crystal & space group & functional & remark & E$_{f}$ [eV atom⁻¹] \\
\hline
GaAl$_{6}$BP$_{8}$ & P$\bar{4}$2m, tetragonal & DFT (PBE) & - & -0.50 \\
Ni$_{2}$ZnC & Fm$\bar{3}$m, cubic & r2SCAN meta-GGA & - & 0.86 \\
ordered Hf$_{0.2}$Zr$_{0.8}$Se$_{2}$ & R$\bar{3}$m, rhombohedral & DFT (PBE) & - & -1.01 \\
Pb$_{3}$C$_{2}$Ge & Imm2, orthorhombic & rev-vdW-DF2 & - & 1.14 \\
Ga$_{4}$P$_{3}$N & P$\bar{4}$3m, cubic & SevenNet-l3i5 (machine-learned potential) & - & -0.24 \\
Ti$_{2}$Rh$_{5}$Cu$_{2}$Al$_{5}$ & P4mm, tetragonal & SevenNet-l3i5 (machine-learned potential) & - & -0.80 \\
CrTiHfN$_{3}$ & P3m1, trigonal & RPBE & doubtful: it includes the strain energy of another functional's geometry & -1.10 \\
TiNb$_{3}$Ru$_{4}$ & Cmmm, orthorhombic & DFT (PBEsol) & doubtful: it includes the strain energy of another functional's geometry & -0.33 \\